Calculated properties

wurtzite AlN [P63mc], Hf on Al's site next to Mg on Al's site, charge +1, spin 1/2, about Cs symmetry, nucleus: Al with 4 N at 1.87 to 1.91 Å, 1.91 Å from the atom with the most spin by DD-PBE0 on HSE06 geometries => quadrupole coupling eQVzz/h of ²⁷Al 5.63 MHz, net spin on the atom (in its Voronoi cell) -0.004 electrons